First-principles data

Compound; Space group; System; Functional; Remark; Result
tetragonal SrNi2Ge2; I4/mmm; -; rVV10; -; mean density of states in a window of roughly ±0.2 eV centred on EF 0.621 states/eV per atom
orthorhombic Pb2FeNbO6; Amm2; neutral O self-interstitial, calculated in a cell of 30 atoms; r2SCAN meta-GGA; not the ground state; "mean density of states in a window of roughly ±0.4 eV centred on EF 0.193 states/eV per atom; degree of spin polarisation around EF 38.75 %; total spin magnetic moment of the cell 13.08 μ_B; maximum site-projected spin moment 3.702 μ_B"
triclinic Ca3LaPt8; P1; neutral vacant Ca site (next to 3 Ca, 1 La and 12 Pt), 36-atom supercell, elemental reference states; HSE06 hybrid DFT; doubtful: it includes the strain energy of another functional's geometry; ΔEf 2.06 eV
Zn2HfGeO6; R3; -; DFT-LDA; doubtful: it includes the strain energy of another functional's geometry; E_mix (ref. ZnGeO3 and ZnHfO3, both R-3) 33.86 meV per atom
orthorhombic Ba2Mg4Sn3Ge; C222; Cd atom occupying a Mg lattice site (site 3 of 3), site fraction 1/12; PET-MAD-S 1.6 (machine-learned potential); -; ΔE_sub 0.18 eV
rhombohedral CoPdNi2Te6; R3; -; PBEsol+SOC; -; mean density of states in a window of roughly ±0.4 eV centred on EF 0.617 states/eV per atom
triclinic Lu4Sc2IrO12; P1; -; HSE06 hybrid DFT; -; "theoretical density 8.317 g/cm^3; average distance from each atom to its closest neighbor 2.027 angstrom; unit-cell parameter a 6.200 angstrom; b 6.241 angstrom; cell parameter along the c axis 6.309 angstrom; average distance d_avg from Sc to the 6 nearest atoms 2.155 angstrom"
monoclinic Sr4As3PF4; Cm; -; PET-MAD-S 1.6 (machine-learned potential); -; "isotropic aggregate VS 2.229 km s⁻¹; Debye temperature from elastic constants 271.6 K"
tetragonal CuSn4 (101) surface; P4/nbm; d_slab = 6.4 Å; DFT-LDA; -; specific surface energy 0.67 J m⁻²
hcp Ag; -; Ta at a substitutional site, site fraction 1/36; DFT (PBEsol); -; mean density of states in a window of roughly ±0.4 eV centred on EF 0.367 states/eV per atom
trigonal CsK2Br3; P-3m1; neutral vacant Br site (next to 3 Cs and 3 K), calculated in a cell of 24 atoms; AM05; doubtful: the moment doesn't fit the electron count, so bands are partly filled on this k-mesh; "total spin magnetic moment of the cell 0.889 μ_B; maximum site-projected spin moment 0.124 μ_B"
monoclinic Ba4In2O; P2_1/m; B atom occupying an O lattice site, site fraction 1/4; HSE06 hybrid DFT; -; mean density of states in a window of roughly ±0.4 eV centred on EF 0.606 states/eV per atom